Simulation summary

compound	method	remark	E_elec(products) − E_elec(reactants) [eV]	free energy change of the reaction at 200 °C, 1 bar of each gas [eV]	free energy change of the reaction at 300 °C, 1 bar of each gas [eV]	free energy change of the reaction at 400 °C, 1 bar of each gas [eV]
the reaction MoBr4(g) + CH3OH(g) → Mo(s) + CO(g) + 4 HBr(g)	optB88-vdW//rev-vdW-DF2	this method missed its lab check, putting depositions too far uphill	2.65	0.38	0.00	-0.37